{"compound": "the gas-phase dissociative electron attachment e⁻ + Si5H12 → Si(SiH3)3⁻ + SiH3", "method": "r²SCAN-D4//ωB97X-D3(BJ)", "remark": "not checked against measurements", "thermochemical threshold energy at 0 K [eV]": 0.53}
{"compound": "the gas-phase dissociative electron attachment e⁻ + GaEt3 → GaEt2⁻ + C2H5", "method": "ωB97M-V//ωB97X-D3(BJ)", "remark": "not checked against measurements", "thermochemical threshold energy at 0 K [eV]": 1.94}
{"compound": "dissociative attachment process e + LaI3 → I⁻ + LaI2 in the gas phase", "method": "r²SCAN-D4//ωB97X-D3(BJ)", "remark": "not checked against measurements", "thermochemical threshold energy at 0 K [eV]": 0.85}
{"compound": "gas-phase ion-pair formation e⁻ + B(NMe2) → B⁺ + NMe2⁻ + e⁻", "method": "PBE0-D3(BJ)//ωB97X-D3(BJ)", "remark": "not checked against measurements", "thermochemical threshold energy at 0 K [eV]": 13.35}
{"compound": "electron-impact ion-pair formation from gas-phase ReOF4 giving ReOF3⁺ and F⁻", "method": "B2GP-PLYP-D3(BJ)//ωB97X-D3(BJ)", "remark": "not checked against measurements", "thermochemical threshold energy at 0 K [eV]": 10.93}
{"compound": "electron-impact ion-pair formation from gas-phase CH2CN giving CHCN⁺ and H⁻", "system": "parent molecule: cyanomethyl radical", "method": "CCSD(T)//ωB97X-D3(BJ)", "remark": "not checked against measurements", "thermochemical threshold energy at 0 K [eV]": 14.29}
{"compound": "the gas-phase dissociative electron attachment e⁻ + Si(OMe)3(OAc) → Si(OMe)2(OAc) + OCH3⁻", "method": "B2GP-PLYP-D3(BJ)//ωB97X-D3(BJ)", "remark": "not checked against measurements", "thermochemical threshold energy at 0 K [eV]": 3.53}
{"compound": "the gas-phase dissociative ionization e⁻ + AuS → Au + S⁺ + 2 e⁻", "method": "B2GP-PLYP-D3(BJ)//ωB97X-D3(BJ)", "remark": "not checked against measurements; includes a large, rough spin-orbit shift", "thermochemical threshold energy at 0 K [eV]": 12.91}
{"compound": "dissociative ionization of gaseous GeF4(OH2) into GeF3(OH2) + F⁺ + 2 e⁻ by electron impact", "method": "B2GP-PLYP-D3(BJ)//ωB97X-D3(BJ)", "remark": "not checked against measurements", "thermochemical threshold energy at 0 K [eV]": 22.58}
{"compound": "the gas-phase dissociative ionization e⁻ + MoO2F → MoO2 + F⁺ + 2 e⁻", "method": "ωB97M-V//ωB97X-D3(BJ)", "remark": "not checked against measurements", "thermochemical threshold energy at 0 K [eV]": 23.28}
{"compound": "gas-phase dissociative ionization e⁻ + ReMe4 → ReMe3⁺ + CH3 + 2 e⁻", "method": "B2GP-PLYP-D3(BJ)//ωB97X-D3(BJ)", "remark": "not checked against measurements", "thermochemical threshold energy at 0 K [eV]": 9.21}
{"compound": "gas-phase dissociative ionization e⁻ + Nb(vinyl)F4 → Nb(vinyl)F3 + F⁺ + 2 e⁻", "method": "ωB97M-V//ωB97X-D3(BJ)", "remark": "not checked against measurements", "thermochemical threshold energy at 0 K [eV]": 22.70}